Calculated properties

Task: estimate the rev-vdW-DF2//r²SCAN+rVV10 result for the reaction N-H* + Ti(C5Me5)(OMe)3 → N-Ti(C5Me5)(OMe)2* + MeOH (first ligand exchange) on β-Si3N4(0001) with 6.0 NH2 and 6.0 NH per nm² (1.50 nm² cell) (remark: not checked against measurements).
Answer: adsorption energy prior to reaction (negative values indicate binding) -0.81 eV, energy of the separated products relative to the separated reactants 0.24 eV, energy of reaction with all products still adsorbed, relative to the isolated reactants -0.22 eV and desorption energy of the gaseous byproduct 0.46 eV

Q: What does LAK on r²SCAN geometries give for an O atom (bonded to 1 Ga and 2 Zn; 2.72 Å from the defect) at interstitial H (charge +1; as a hydroxyl; nearest metals Ga at 2.3 Å, Zn at 2.4 Å, Ga at 2.4 Å, Ga at 2.6 Å and Zn at 2.7 Å) in amorphous Ga-Zn oxide (Ga:Zn = 1:2) (remark: such values missed their lab check; a learned potential made the glass)?
A: The oxygen-17 quadrupolar coupling C_Q is 3.04 MHz.

Task: estimate the rev-vdW-DF2//r²SCAN+rVV10 result for the reaction O-GaMe2* + tBuOH → O-GaMe(OtBu)* + CH4 (co-reactant's ligand exchange; following O-H* + GaMe3 → O-GaMe2* + CH4; the grafted Ga is bonded to one O and one OH of the surface) on α-cristobalite SiO2(101) at a hydroxyl coverage of 4.9 nm⁻² (one OH per silanol Si) (slab area 1.63 nm² per cell) (remark: r2SCAN+rVV10 missed its lab check on barriers).
Answer: E(TS) − E(adsorbed reactants) 1.12 eV, transition-state energy relative to the separated reactants 0.14 eV and reverse energy barrier from the product state before desorption 1.04 eV

Q: What does HSE06 ΔSCF give for a Zr atom (bonded to 7 O at 2.00 to 2.57 Å; 4.2 Å from the defect's centre; 2.9 Å into the amorphous ZrO2 from the interface) at interstitial H (charge -1; 3.1 Å into the amorphous ZrO2 from the interface) in a stack of all-amorphous ZrO2-on-SiO2 stack (remark: atoms' shifts narrowly missed their lab check; one small model of the interface)?
A: The Zr 3d core-level shift relative to the same atom in the defect-free structure is -0.06 eV.

Q: What does B3LYP-D4/C-PCM give for the intermediate in the aqueous oxidation of the Si-C bond of Si(OH)F2-CH2SiH3 (a cluster model of SiC or SiCO) by HO2⁻ (3 further explicit waters, etchant at 1 mol/L, multistep oxidation; at this point: adduct)?
A: The Si–C distance to the leaving group is 1.883 angstrom.

Task: estimate the harmonic transition-state theory on RPBE//rev-vdW-DF2 result for (CH3)3CNH2* → CH3C(CH2)(CH3)NH2* + H* on Ru(0001) already carrying 9.8 × 10¹⁴ O adatoms/cm² (cell cross-section 1.02 nm^2) (remark: may be too fast, as any rise to the separated fragments isn't counted).
Answer: log10 of the forward rate coefficient in s⁻¹ at 200 °C 1.3, log10 of the forward rate coefficient in s⁻¹ at 300 °C 3.3 and log10 of the forward rate coefficient in s⁻¹ at 400 °C 4.6

Task: estimate the harmonic transition-state theory on RPBE//rev-vdW-DF2 result for the reaction N2H4* + Cl* → NH2NH* + HCl* on Rh(211) precovered with 5.6 Cl per nm² (1.07 nm² cell).
Answer: log10 of the forward rate constant in site⁻¹ s⁻¹ at 200 °C and unit coverages -2.2, log10 of the forward rate constant in site⁻¹ s⁻¹ at 300 °C and unit coverages 0.6, log10 of the forward rate constant in site⁻¹ s⁻¹ at 400 °C and unit coverages 2.5 and log10 of the reverse rate coefficient in s⁻¹ per surface site at 300 °C, for unit coverages of the reacting species 6.5

Q: What does r2SCAN meta-GGA give for an O atom (bonded to 3 In; 3.12 Å from the defect) at interstitial H (charge +1; as a hydroxyl; nearest metals In at 2.5 Å, In at 2.6 Å, In at 2.6 Å, In at 3.0 Å and In at 3.4 Å) in amorphous In2O3 (a-In2O3) (remark: not checked against measurements; a learned potential made the glass; without the cell's charged background, about 0.2 eV higher per unit of positive charge; with the core hole its sign may differ)?
A: The ΔE_B(O 1s, initial state) with respect to the pristine-film O average is -0.59 eV and the O 1s BE shift (initial state only, same atom, defective minus pristine) is 0.04 eV.

Task: estimate the r²SCAN ΔSCF on r²SCAN+rVV10 geometries result for a surface O atom (bonded to 2 Zn, and to In of the adsorbate; 0.1 Å above the adsorbate-free surface's top heavy atom) beside the adsorbed product of the step O-InMe(dmp)* + H2O → O-In(OH)(dmp)* + CH4 (earlier: InMe2(dmp) binds at O-H and loses Me as CH4; dmp = 3-dimethylaminopropyl) on hydroxylated wurtzite ZnO(0001), with 5.6 bridging OH per nm² (coverage 0.92 per nm²) (remark: its lab check passed, but had no case like this; the slab has an unscreened polarization field; the slab's own field lowers the top's lines by roughly 0.2 eV against the substrate's; the product may have lower forms).
Answer: BE(O 1s) relative to E_vac of the surface prior to adsorption (single-line experimental calibration) 532.39 eV, O 1s CLS relative to the substrate component -0.88 eV and O 1s BE shift from the substrate line (initial-state part only) -0.71 eV

Q: What does HSEsol give for the complex formed by a Sn-on-Hf substitution and a Sn-on-Hf substitution in baddeleyite-type HfO2 (charge-state-specific ground-state geometry) (remark: not checked against measurements)?
A: The defect relaxation volume for q = 0 is 0.3 Å^3, the strain derivative of the formation energy in charge state 0 under tensile biaxial strain in the (001) plane is 58 meV/% and the ∂E_form/∂ε for [100] uniaxial loading with free lateral relaxation, tensile strain positive, charge 0 is 1 meV/%.

Task: estimate the HISS result for a Ni-on-La substitution in A-type La2O3 (total magnetization (μB): 6 for q = +3, 5 for q = +2) (remark: the same atoms are lower as another defect; the spin is unsure; the host also self-traps holes; such values missed their lab check).
Answer: E_abs for hole photoemission to the valence band from q = +3 (vertical) 2.24 eV

Q: What does rev-vdW-DF2 give for Pt(CH2CHCH2)2 adsorbed on Si-terminated PtSi(011) (axes b < a < c) precovered with 5.7 I per nm² (1.58 nm² cell) (remark: the surface itself rearranges; the layer rearranges into a higher form than its reference, and a lower one may exist; an adsorbed state may be short-lived)?
A: The shortest Pt–Si bond length between adsorbate and surface is 2.35 angstrom, the shortest bond from adsorbate Pt to surface Pt is 2.85 angstrom, the shortest C–Si bond length between adsorbate and surface is 1.90 angstrom, the largest Pt-C bond length inside the adsorbate is 2.37 angstrom and the maximum C–C bond distance in the adsorbate is 1.50 angstrom.

Task: estimate the rev-vdW-DF2 result for solid Fe(C7H8BO2)(C5H5) (C7H8BO2 has SMILES c1cc[c-](B2OCCO2)c1) (crystal of discrete molecules, P212121, 4 f.u. per primitive cell) (remark: this method missed its lab check on differences between like compounds; probably too high, as the crystal has no thermal expansion or disorder).
Answer: ΔS_sub(298 K, 1 bar) 222 J/(mol K)

Task: estimate the PBEsol on HSE06 geometries result for a Cr-on-Ga substitution in GaP (charge 0, spin 3/2, about C3v symmetry, nucleus: Ga with 4 P at 2.35 to 2.36 Å, 3.81 Å from the atom with the most spin, mean of 3 alike).
Answer: ∫(ρ↑ − ρ↓) dV over the atom's Voronoi cell 0.009 electrons

Task: estimate the HSE06 hybrid DFT result for a N-on-O substitution in anatase TiO2 (overall spin moment 2 μB when the defect charge is +3, 1 μB when it is +2, metastable arrangement when it is +2) (remark: one charge is never the lowest (negative U); the host also self-traps holes; such energies were too low in their lab check).
Answer: vertical optical emission energy, defect to valence band, charge +2 before capture 0.72 eV and E_abs for hole photoemission to the valence band from q = +3 (vertical) 3.49 eV

Task: estimate the LAK on r²SCAN geometries result for an O atom (bonded to 4 In; 3.43 Å from the defect) at interstitial H (charge -1; as H on metal; nearest metals In at 1.8 Å, In at 2.3 Å, In at 2.5 Å, In at 3.1 Å and In at 3.1 Å) in amorphous In-Zn-O with In:Zn = 5:1 (remark: such values missed their lab check; a learned potential made the glass; usually not the lowest form at this charge; includes a lasting rearrangement of the glass).
Answer: oxygen-17 quadrupolar coupling C_Q -2.16 MHz